Crystal  Symmetry  System  Functional  Remark  Conduction band minimum below the vacuum level [eV]
digallium pentatelluride  C2/m  sheet, thickness of 2 layers  PBEsol+D3(BJ)  -  3.94
Cu2SnTe3 (010) surface  Imm2  12.9 Å thick film  HSE  doubtful  4.51